Compound & Symmetry & Functional & Result \\
\hline
Sr2Ti3O8 & Cmm2 & HSE06 & calculated E_g^dir 3.57 eV; calculated E_gap with SO coupling 3.17 eV \\
YScFe₄ & F4̄3m & r²SCAN & magnetic moment per atom 1.2 μ_B/atom \\
Ca₃Be₃Te₂O₁₂ (110) surface & Ia3̄d & r²SCAN & γ_surf 1.8 J/m² \\
CaMg₂P₂ & P3̄m1 & HSE06 & calculated E_g^dir 3.19 eV \\
CaAl₂Si₂O₈ & P3̄c1 & r²SCAN & highest directional κ_L at 300 K (r2SCAN) 10.99 W/(m·K) \\
Al₂Si & Immm & r²SCAN & ΔE_f 0.2 eV atom⁻¹ \\
Ti₃Tl & Pm3̄n & r²SCAN & G-modulus 63 GPa; Young's modulus (Y) 159 GPa \\
ScHf4Tc3O & P4/mmm & r²SCAN & ΔE_f -1.0 eV atom⁻¹ \\
ThIr₃B & Pm3̄m & r²SCAN & G-modulus 58 GPa; Young's modulus (Y) 161 GPa \\
CdIn₂SiTe₄ (110) surface & I4̄2m & r²SCAN & γ_surf 0.1 J/m² \\
Ti₃V₂O₁₁ & C2/c & r2SCAN+U & bulk elastic modulus 180 GPa \\
Cu₆Cr₃RhMo₄O₂₄ & C2/c & r²SCAN & ΔE_f -1.6 eV atom⁻¹ \\